When gaseous YCl3(thf)⁺ (doublet, cation of: trichloro(tetrahydrofuran)yttrium) is calculated with ωB97X-D3(BJ), the Y Hirshfeld charge is 0.84 e, the lowest Hirshfeld partial charge on any Cl atom is -0.23 e, the highest q_Hirshfeld among the Cl atoms is -0.02 e, the Hirshfeld charge of the coordinated thf is 0.44 e, the Hirshfeld spin population on the Y atom is 0.01 and the lowest Hirshfeld spin population on a single Cl atom is 0.00.
We ran ωB97X-D3(BJ) on gaseous Y(NMe2)2(OH) (name: bis(dimethylamido)(hydroxo)yttrium) and found that its Y Hirshfeld charge is 0.88 e, its sum of Hirshfeld atomic charges within each NMe2 ligand is -0.27 e and its Hirshfeld charge on the OH ligand is -0.33 e.